Formula, System, Functional, Remark, Result
OH-terminated amorphous SiO₂ (4.1 OH nm⁻²), "reaction O-[C3H9Si]* + Ru(EtCp)2 → O-Ru(EtCp)* + [C3H9Si]EtCp (Ru(EtCp)2 = bis(ethylcyclopentadienyl)ruthenium) at a full inhibitor layer of (diethylamino)trimethylsilane (bound by SiMe3(NEt2) + H* → SiC3H9* + C4H11N; 2.8 per nm²), less one molecule per cell,, 1.45 nm² supercell, gas pressure 10 Pa", transition-state theory on optB88-vdW//r2SCAN+rVV10, "not checked against measurements; a higher saddle may lie on the way; from a constrained structure, not a true saddle; one patch of a glass that a learned potential made; the slab has a lower form; with estimated vibrations", "lg(r_net / s⁻¹) per site, competing pathways excluded, T = 150 °C -37.9; lg(r_net / s⁻¹) per site, competing pathways excluded, T = 250 °C -31.3; lg(r_net / s⁻¹) per site, competing pathways excluded, T = 350 °C -26.8"
clean Ru(0001), "reaction Ru(cymene)(chd) → C16H21Ru* + H* (by C-H scission; Ru(cymene)(chd) = (1,3-cyclohexadiene)(p-cymene)ruthenium) at a full inhibitor layer of acetylacetone (enol) (bound by Hacac → C5H7O2* + ½ H2; 2.5 per nm²), less one molecule per cell,, 1.57 nm² supercell, gas pressure 10 Pa", transition-state theory on optB88-vdW//r2SCAN+rVV10, not checked against measurements; a spectator ligand has slipped on or left its metal; assumes that the H is carried off; other bonds change too; the top may be a constrained point on the way into the layer; with estimated vibrations, "lg(r_net / s⁻¹) per site, competing pathways excluded, T = 150 °C 0.2; lg(r_net / s⁻¹) per site, competing pathways excluded, T = 250 °C -0.4; lg(r_net / s⁻¹) per site, competing pathways excluded, T = 350 °C -0.7"
amorphous Si₃N₄ with 4.3 NH₂ and 4.3 NH per 100 Å² of surface, "reaction [C5H7O2]* + Ru(tmm)(CO)3 → [C5H7O2]Ru(tmm)(CO)2* + CO (Ru(tmm)(CO)3 = tricarbonyl(trimethylenemethane)ruthenium) at a full inhibitor layer of acetylacetone (enol) (bound by Hacac + NH2* → C5H7O2* + NH3; 3.4 per nm²), less one molecule per cell,, 1.16 nm² supercell, gas pressure 10 Pa", transition-state theory on ωB97M-V//r2SCAN+rVV10, not checked against measurements; an unconfirmed saddle; its edge-sharing tetrahedra may be unusually reactive; one patch of a glass that a learned potential made; the slab has a lower form; with estimated vibrations, "lg(r_net / s⁻¹) per site, competing pathways excluded, T = 150 °C -14.1; lg(r_net / s⁻¹) per site, competing pathways excluded, T = 250 °C -11.4; lg(r_net / s⁻¹) per site, competing pathways excluded, T = 350 °C -9.6"
"W(110), with half a layer of O in threefold hollows (2×1)", "reaction Hf(NMe2)4 → C8H23HfN4* + H* (by C-H scission, on the surface's metal atoms; Hf(NMe2)4 = tetrakis(dimethylamido)hafnium), 1.13 nm² cell, gas at 10 Pa", transition-state theory on optB88-vdW//r2SCAN+rVV10, r2SCAN+rVV10 missed its lab check on sticking probabilities; assumes that the H is carried off; the adsorbed molecule has a nearly broken bond; with estimated vibrations, "lg(r_net / s⁻¹) per site, competing pathways excluded, T = 150 °C 4.1; lg(r_net / s⁻¹) per site, competing pathways excluded, T = 250 °C 4.1; lg(r_net / s⁻¹) per site, competing pathways excluded, T = 350 °C 4.0; lg(r_net / s⁻¹) per site, competing pathways excluded, T = 450 °C 4.0"